Relaxed structures from a DFT study of SiH3N(CH3)2 adsorbed on Si-terminated tetragonal MoSi2(112) precovered with 6.5 Br per nm²

They can include metastable forms and reference structures, such as a clean host or a free molecule. Learned potentials proposed many of the starting structures, and made any amorphous part.

A slab (Br8C2H9Mo24NSi61), relaxed in rev-vdW-DF2 with the first 48 atoms held:
105
Lattice="12.8556 0 0 -3.222 9.6417 0 0 0 27.5" pbc="T T F"
Si 3.178 3.18 6
Si 9.606 3.18 6
Si -0.039 6.394 6
Si 6.389 6.394 6
Si 3.172 9.608 6
Si 9.6 9.608 6
Si 5.609 2.397 6.673
Si 12.036 2.397 6.673
Si 2.392 5.611 6.673
Si 8.82 5.611 6.673
Si -0.825 8.825 6.673
Si 5.603 8.825 6.673
Mo 1.581 1.583 7.321
Mo 8.009 1.583 7.321
Mo 4.793 4.797 7.321
Mo 11.22 4.797 7.321
Mo 1.576 8.011 7.321
Mo 8.004 8.011 7.321
Si 3.982 0.769 7.968
Si 10.41 0.769 7.968
Si 0.765 3.983 7.968
Si 7.193 3.983 7.968
Si 3.977 7.197 7.968
Si 10.404 7.197 7.968
Si 3.196 3.199 8.641
Si 9.624 3.199 8.641
Si -0.02 6.413 8.641
Si 6.407 6.413 8.641
Si 3.191 9.627 8.641
Si 9.619 9.627 8.641
Mo 5.597 2.385 9.289
Mo 12.024 2.385 9.289
Mo 2.38 5.599 9.289
Mo 8.808 5.599 9.289
Mo -0.836 8.813 9.289
Mo 5.591 8.813 9.289
Si 1.57 1.571 9.937
Si 7.997 1.571 9.937
Si 4.781 4.785 9.937
Si 11.209 4.785 9.937
Si 1.564 7.999 9.937
Si 7.992 7.999 9.937
Si 4 0.787 10.609
Si 10.428 0.787 10.609
Si 0.784 4.001 10.609
Si 7.212 4.001 10.609
Si 3.995 7.215 10.609
Si 10.423 7.215 10.609
Mo 9.628 3.182 11.243
Mo 9.615 9.626 11.249
Mo 3.198 3.181 11.285
Mo -0.022 6.415 11.254
Mo 6.395 6.407 11.279
Mo 3.178 9.62 11.257
Si 5.542 2.445 11.87
Si 12.047 2.387 11.855
Si 2.402 5.61 11.879
Si 8.822 5.621 11.851
Si -0.822 8.829 11.863
Si 5.574 8.787 12.06
Si 8.173 1.525 12.523
Si 1.576 8.04 12.607
Si 1.583 1.571 12.734
Si 11.217 4.789 12.729
Si 8.02 8.041 12.677
Si 4.845 4.809 12.806
Mo 0.757 4.008 13.101
Mo 7.269 3.984 13.125
Mo 10.427 7.206 13.112
Mo 3.991 0.729 13.215
Mo 10.517 0.835 13.188
Mo 3.933 7.217 13.203
Si 9.647 3.148 13.81
Si 3.055 3.467 13.821
Si 6.609 6.294 13.831
Si -0.063 6.383 13.824
Si 9.641 9.569 13.816
Si 6.34 1.817 14.04
Si 2.835 9.171 14.411
Si -0.654 2.415 14.456
Si 9.136 5.458 14.456
Si 2.232 5.789 14.541
Si -0.833 8.761 14.475
Si 5.269 7.669 15.2
Br 9.638 0.043 15.62
Br 3.708 2.096 15.593
Br -0.64 2.374 16.726
H 6.907 2.583 16.677
Br 9.177 5.477 16.722
Br -1.088 8.694 16.733
Br 2.571 9.079 16.704
Br 2.024 5.403 16.774
Br 5.456 6.739 17.229
Si 6.684 2.69 18.174
H 5.29 2.259 18.478
H 6.893 4.127 18.522
H 9.762 1.223 18.627
H 9.396 2.966 18.666
N 7.752 1.719 19.117
C 9.177 2.003 19.15
H 4.636 9.238 19.23
H 6.302 0.319 19.725
C 7.39 0.461 19.741
H 9.542 2.052 20.193
H 7.724 0.446 20.795

A slab (Br8C2H9Mo24NSi61), relaxed in rev-vdW-DF2 with the first 48 atoms held:
105
Lattice="12.8556 0 0 -3.222 9.6417 0 0 0 27.5" pbc="T T F"
Si 3.178 3.18 6
Si 9.606 3.18 6
Si -0.039 6.394 6
Si 6.389 6.394 6
Si 3.172 9.608 6
Si 9.6 9.608 6
Si 5.609 2.397 6.673
Si 12.036 2.397 6.673
Si 2.392 5.611 6.673
Si 8.82 5.611 6.673
Si -0.825 8.825 6.673
Si 5.603 8.825 6.673
Mo 1.581 1.583 7.321
Mo 8.009 1.583 7.321
Mo 4.793 4.797 7.321
Mo 11.22 4.797 7.321
Mo 1.576 8.011 7.321
Mo 8.004 8.011 7.321
Si 3.982 0.769 7.968
Si 10.41 0.769 7.968
Si 0.765 3.983 7.968
Si 7.193 3.983 7.968
Si 3.977 7.197 7.968
Si 10.404 7.197 7.968
Si 3.196 3.199 8.641
Si 9.624 3.199 8.641
Si -0.02 6.413 8.641
Si 6.407 6.413 8.641
Si 3.191 9.627 8.641
Si 9.619 9.627 8.641
Mo 5.597 2.385 9.289
Mo 12.024 2.385 9.289
Mo 2.38 5.599 9.289
Mo 8.808 5.599 9.289
Mo -0.836 8.813 9.289
Mo 5.591 8.813 9.289
Si 1.57 1.571 9.937
Si 7.997 1.571 9.937
Si 4.781 4.785 9.937
Si 11.209 4.785 9.937
Si 1.564 7.999 9.937
Si 7.992 7.999 9.937
Si 4 0.787 10.609
Si 10.428 0.787 10.609
Si 0.784 4.001 10.609
Si 7.212 4.001 10.609
Si 3.995 7.215 10.609
Si 10.423 7.215 10.609
Mo 3.202 3.194 11.245
Mo 9.604 3.201 11.262
Mo -0.034 6.406 11.265
Mo 6.413 6.4 11.289
Mo 3.211 9.624 11.291
Mo 9.614 9.607 11.293
Si 2.417 5.614 11.839
Si 5.608 2.404 11.857
Si 12.005 2.412 11.888
Si 8.758 5.632 11.885
Si -0.837 8.81 11.865
Si 5.61 8.819 11.982
Si 8.067 1.62 12.624
Si -1.493 4.746 12.587
Si 8.088 7.992 12.621
Si 1.585 1.581 12.675
Si 4.785 4.788 12.67
Si 1.569 7.993 12.723
Mo 3.959 0.778 13.091
Mo 0.842 4.006 13.131
Mo 3.966 7.162 13.134
Mo 10.489 0.808 13.2
Mo -2.374 7.245 13.232
Mo 7.192 3.953 13.271
Si 6.259 0.242 13.77
Si 3.18 3.131 13.79
Si 0.049 6.326 13.831
Si 6.265 6.514 13.855
Si -3.182 9.582 13.856
Si 9.52 4.825 14.002
Si 2.548 5.511 14.432
Si -0.374 2.244 14.469
Si 5.404 2.464 14.504
Si 9.248 2.549 14.536
Si -0.425 8.646 14.459
Si 6.751 8.659 14.739
Br 3.784 8.581 15.514
Br 6.64 5.069 15.703
Br 9.86 6.432 15.769
H 1.825 1.288 16.088
H 1.951 3.074 16.248
N -0.03 2.284 16.443
H -0.163 4.98 16.372
C 1.456 2.172 16.621
H 12.608 0.196 16.741
Br 8.657 2.257 16.735
Br 2.739 5.54 16.735
Br 5.091 2.173 16.761
Br -0.276 8.472 16.76
H 11.11 1.156 16.993
Br 6.888 8.258 17.002
C 12.193 1.131 17.144
Si -0.568 3.863 17.247
H 10.826 3.755 17.437
H 1.684 2.065 17.692
H 12.418 1.173 18.223
H 0.157 3.847 18.547

A slab (Br8C2H9Mo24NSi61), relaxed in rev-vdW-DF2 with the first 48 atoms held:
105
Lattice="12.8556 0 0 -3.222 9.6417 0 0 0 27.5" pbc="T T F"
Si 3.178 3.18 6
Si 9.606 3.18 6
Si -0.039 6.394 6
Si 6.389 6.394 6
Si 3.172 9.608 6
Si 9.6 9.608 6
Si 5.609 2.397 6.673
Si 12.036 2.397 6.673
Si 2.392 5.611 6.673
Si 8.82 5.611 6.673
Si -0.825 8.825 6.673
Si 5.603 8.825 6.673
Mo 1.581 1.583 7.321
Mo 8.009 1.583 7.321
Mo 4.793 4.797 7.321
Mo 11.22 4.797 7.321
Mo 1.576 8.011 7.321
Mo 8.004 8.011 7.321
Si 3.982 0.769 7.968
Si 10.41 0.769 7.968
Si 0.765 3.983 7.968
Si 7.193 3.983 7.968
Si 3.977 7.197 7.968
Si 10.404 7.197 7.968
Si 3.196 3.199 8.641
Si 9.624 3.199 8.641
Si -0.02 6.413 8.641
Si 6.407 6.413 8.641
Si 3.191 9.627 8.641
Si 9.619 9.627 8.641
Mo 5.597 2.385 9.289
Mo 12.024 2.385 9.289
Mo 2.38 5.599 9.289
Mo 8.808 5.599 9.289
Mo -0.836 8.813 9.289
Mo 5.591 8.813 9.289
Si 1.57 1.571 9.937
Si 7.997 1.571 9.937
Si 4.781 4.785 9.937
Si 11.209 4.785 9.937
Si 1.564 7.999 9.937
Si 7.992 7.999 9.937
Si 4 0.787 10.609
Si 10.428 0.787 10.609
Si 0.784 4.001 10.609
Si 7.212 4.001 10.609
Si 3.995 7.215 10.609
Si 10.423 7.215 10.609
Mo 6.414 6.411 11.229
Mo 3.171 9.608 11.239
Mo 3.186 3.175 11.253
Mo 9.613 3.208 11.26
Mo -0.023 6.414 11.25
Mo 9.63 9.617 11.316
Si 5.599 8.852 11.848
Si 12.045 2.414 11.852
Si 2.398 5.61 11.858
Si 8.81 5.623 11.854
Si 5.62 2.373 12.005
Si -0.829 8.821 11.966
Si 11.21 4.822 12.635
Si 1.648 1.601 12.726
Si 4.806 4.784 12.655
Si 1.655 7.969 12.664
Si 8.004 8.025 12.717
Si 7.945 1.582 12.782
Mo 10.381 0.82 13.123
Mo 0.787 4.018 13.134
Mo 4.04 7.199 13.107
Mo 7.24 4.065 13.178
Mo 10.432 7.16 13.176
Mo 4.056 0.772 13.25
Si 12.655 0.432 13.831
Si 3.202 3.141 13.822
Si 9.562 3.174 13.804
Si -0.024 6.287 13.81
Si 6.403 6.404 13.763
Si 3.287 9.534 13.848
Si 8.86 5.625 14.435
Si 11.835 2.767 14.459
Si 2.714 5.44 14.451
Si 5.821 8.712 14.454
Si 0.034 8.482 14.611
Si 4.862 1.492 15.487
Br -2.768 8.588 15.49
Br 6.229 3.477 15.58
H -1.577 5.037 16.163
H 9.025 2.741 16.319
N 11.75 2.961 16.431
H 0.16 4.67 16.432
H 0.954 2.459 16.536
C -0.868 4.416 16.721
Br 2.889 5.602 16.71
Br 8.678 5.69 16.745
Br 5.969 8.166 16.691
Br 6.34 0.308 16.847
Br 0.187 7.959 16.855
H -0.156 1.126 16.994
C 0.023 2.204 17.059
H 10.376 0.873 17.199
Br 3.444 2.084 17.188
Si 10.174 2.335 17.162
H -0.998 4.601 17.799
H 0.121 2.495 18.117
H 10.123 2.942 18.521

A slab (Br8C2H9Mo24NSi61), relaxed in rev-vdW-DF2 with the first 48 atoms held:
105
Lattice="12.8556 0 0 -3.222 9.6417 0 0 0 27.5" pbc="T T F"
Si 3.178 3.18 6
Si 9.606 3.18 6
Si -0.039 6.394 6
Si 6.389 6.394 6
Si 3.172 9.608 6
Si 9.6 9.608 6
Si 5.609 2.397 6.673
Si 12.036 2.397 6.673
Si 2.392 5.611 6.673
Si 8.82 5.611 6.673
Si -0.825 8.825 6.673
Si 5.603 8.825 6.673
Mo 1.581 1.583 7.321
Mo 8.009 1.583 7.321
Mo 4.793 4.797 7.321
Mo 11.22 4.797 7.321
Mo 1.576 8.011 7.321
Mo 8.004 8.011 7.321
Si 3.982 0.769 7.968
Si 10.41 0.769 7.968
Si 0.765 3.983 7.968
Si 7.193 3.983 7.968
Si 3.977 7.197 7.968
Si 10.404 7.197 7.968
Si 3.196 3.199 8.641
Si 9.624 3.199 8.641
Si -0.02 6.413 8.641
Si 6.407 6.413 8.641
Si 3.191 9.627 8.641
Si 9.619 9.627 8.641
Mo 5.597 2.385 9.289
Mo 12.024 2.385 9.289
Mo 2.38 5.599 9.289
Mo 8.808 5.599 9.289
Mo -0.836 8.813 9.289
Mo 5.591 8.813 9.289
Si 1.57 1.571 9.937
Si 7.997 1.571 9.937
Si 4.781 4.785 9.937
Si 11.209 4.785 9.937
Si 1.564 7.999 9.937
Si 7.992 7.999 9.937
Si 4 0.787 10.609
Si 10.428 0.787 10.609
Si 0.784 4.001 10.609
Si 7.212 4.001 10.609
Si 3.995 7.215 10.609
Si 10.423 7.215 10.609
Mo 3.207 3.196 11.243
Mo 9.608 3.199 11.243
Mo -0.036 6.407 11.255
Mo 6.409 6.393 11.28
Mo 3.203 9.632 11.254
Mo 9.616 9.608 11.272
Si 2.417 5.607 11.848
Si 5.61 2.4 11.867
Si 12.003 2.399 11.891
Si 8.752 5.662 11.881
Si -0.834 8.819 11.863
Si 5.625 8.833 11.877
Si 8.038 1.621 12.598
Si -1.473 4.742 12.578
Si 1.596 1.569 12.74
Si 4.793 4.777 12.719
Si 1.579 7.999 12.746
Si 8.028 8.02 12.789
Mo 4.011 0.776 13.103
Mo 0.848 4.001 13.12
Mo 3.979 7.222 13.097
Mo 10.432 0.804 13.182
Mo -2.375 7.252 13.226
Mo 7.218 3.934 13.259
Si 3.214 3.144 13.828
Si 0.045 6.34 13.837
Si 6.269 6.633 13.838
Si 3.188 9.582 13.821
Si 9.641 9.574 13.858
Si 9.543 4.861 13.98
Si -0.472 2.249 14.465
Si 5.632 2.253 14.481
Si 9.286 2.605 14.54
Si 2.534 5.593 14.457
Si -0.505 8.736 14.451
Si 5.531 8.95 14.519
Br 6.675 5.197 15.628
Br 9.945 6.384 15.758
Br 5.345 2.164 16.734
Br -0.214 2.494 16.703
Br 2.546 5.605 16.722
Br -0.422 8.742 16.715
Br 8.992 2.616 16.79
Br 5.432 8.615 16.767
H 8.959 9 16.892
H 8.178 5.624 18.335
Si 8.996 8.97 18.4
H 10.716 5.986 18.718
H 7.088 6.954 18.819
H 0.55 0.094 18.869
H 7.72 9.575 18.882
C 8.028 6.443 19.069
N 9.138 7.377 19.07
C 10.406 6.773 19.435
H -1.656 7.53 19.471
H 7.912 5.974 20.063
H 10.334 6.299 20.432

A slab (Br8Mo24Si60), relaxed in rev-vdW-DF2 with the first 48 atoms held:
92
Lattice="12.8556 0 0 -3.222 9.6417 0 0 0 27.5" pbc="T T F"
Si 3.178 3.18 6
Si 9.606 3.18 6
Si -0.039 6.394 6
Si 6.389 6.394 6
Si 3.172 9.608 6
Si 9.6 9.608 6
Si 5.609 2.397 6.673
Si 12.036 2.397 6.673
Si 2.392 5.611 6.673
Si 8.82 5.611 6.673
Si -0.825 8.825 6.673
Si 5.603 8.825 6.673
Mo 1.581 1.583 7.321
Mo 8.009 1.583 7.321
Mo 4.793 4.797 7.321
Mo 11.22 4.797 7.321
Mo 1.576 8.011 7.321
Mo 8.004 8.011 7.321
Si 3.982 0.769 7.968
Si 10.41 0.769 7.968
Si 0.765 3.983 7.968
Si 7.193 3.983 7.968
Si 3.977 7.197 7.968
Si 10.404 7.197 7.968
Si 3.196 3.199 8.641
Si 9.624 3.199 8.641
Si -0.02 6.413 8.641
Si 6.407 6.413 8.641
Si 3.191 9.627 8.641
Si 9.619 9.627 8.641
Mo 5.597 2.385 9.289
Mo 12.024 2.385 9.289
Mo 2.38 5.599 9.289
Mo 8.808 5.599 9.289
Mo -0.836 8.813 9.289
Mo 5.591 8.813 9.289
Si 1.57 1.571 9.937
Si 7.997 1.571 9.937
Si 4.781 4.785 9.937
Si 11.209 4.785 9.937
Si 1.564 7.999 9.937
Si 7.992 7.999 9.937
Si 4 0.787 10.609
Si 10.428 0.787 10.609
Si 0.784 4.001 10.609
Si 7.212 4.001 10.609
Si 3.995 7.215 10.609
Si 10.423 7.215 10.609
Mo 9.601 3.204 11.241
Mo 3.191 3.196 11.261
Mo -0.027 6.403 11.271
Mo 6.414 6.398 11.302
Mo 3.205 9.624 11.285
Mo 9.617 9.603 11.283
Si 2.417 5.612 11.846
Si 5.617 2.404 11.864
Si 11.996 2.424 11.855
Si 8.757 5.626 11.885
Si -0.833 8.815 11.865
Si 5.597 8.819 11.978
Si 8.059 1.628 12.646
Si -1.492 4.758 12.575
Si 8.093 7.994 12.598
Si 1.596 1.571 12.682
Si 4.789 4.782 12.693
Si 1.566 7.998 12.745
Mo 3.972 0.783 13.096
Mo 10.487 0.819 13.142
Mo 3.958 7.161 13.147
Mo 0.836 4.017 13.174
Mo -2.375 7.243 13.226
Mo 7.205 3.957 13.275
Si 6.275 0.171 13.78
Si 3.19 3.119 13.832
Si 0.046 6.364 13.849
Si 6.259 6.592 13.877
Si -3.19 9.564 13.867
Si 9.534 4.838 13.999
Si -0.488 2.25 14.288
Si 5.476 2.431 14.505
Si 9.327 2.568 14.536
Si 2.563 5.49 14.468
Si -0.496 8.719 14.466
Si 6.885 8.726 14.755
Br 3.88 8.554 15.558
Br 6.683 5.138 15.694
Br 10.017 6.318 15.783
Br 2.498 5.411 16.738
Br -0.511 8.794 16.733
Br 5.306 2.169 16.757
Br 9.102 2.464 16.794
Br 7.409 8.571 16.941
